Calculations on a C atom (in C7H12NZr; bonded to 3 H and N; one of 2 alike) of the adsorbed product of the step O-Zr(C5H5)(NMe2)2* → O-ZrH(C5H5)(NMe2)* + MeN=CH2 (earlier: ZrCp(NMe2)3 binds at O-H and loses NMe2 as HNMe2) on α-cristobalite SiO2(101) surface with 4.9 single silanol groups per nm² (θ = 0.61 nm⁻²) with PBEsol ΔSCF on r²SCAN+rVV10 geometries (remark: not checked against measurements; the product may have lower forms) yield a XPS chemical shift of C 1s relative to carbon bonded to 3 H and N in gaseous cyclopentadienyl tris(dimethylamino)zirconium of 0.11 eV.

Calculations on a C atom (bonded to 3 H and N; C-N 1.46 Å) of intact adsorbed Hf(NMe2)4 on bare monoclinic-phase HfO2 (-111) substrate (θ = 0.76 nm⁻²) with PBEsol ΔSCF on r²SCAN+rVV10 geometries (remark: not checked against measurements) yield a core-level C 1s binding-energy shift relative to C bonded to 3 H and N in gaseous Hf(NMe2)4, a mean over 8 such atoms of -0.13 eV.

With r²SCAN ΔSCF on r²SCAN+rVV10 geometries, we obtain for a C atom (in C9H24HfN3; bonded to 3 H, N and Hf) of the adsorbed product of the step Hf(NEtMe)4 → Hf(NEtMe)3* + NEtMe* on bare (0001)-oriented β-Si3N4 surface (θ = 0.67 nm⁻²) (remark: not checked against measurements; the surface is metastable, as it has a lower form; the product may have lower forms) a carbon 1s core-electron binding-energy shift relative to C bonded to 3 H and N in gaseous Hf(NEtMe)4, averaged over 4 such atoms of 1.90 eV, an initial-state part of the C 1s shift relative to C bonded to 3 H and N in gaseous Hf(NEtMe)4, a mean over 4 such atoms of 3.23 eV and a ΔEFS for C 1s relative to C bonded to 3 H and N in gaseous Hf(NEtMe)4, mean of 4 such atoms of -1.33 eV.

With HSE06 ΔSCF on r²SCAN+rVV10 geometries, we obtain for a C atom (in C6H14AlO2; bonded to H, O and 2 C; one of 2 alike) of the adsorbed product of the step O-H* + Al(OiPr)3 → O-Al(OiPr)2* + iPrOH on hydroxylated α-Al2O3(0001) (15.3 bridging OH/nm²) (θ = 0.73 nm⁻²) (remark: not checked against measurements; the product may have lower forms) a core-level C 1s binding-energy shift (relative to C bonded to H, O and 2 C in gaseous Al(OiPr)3) of -1.78 eV.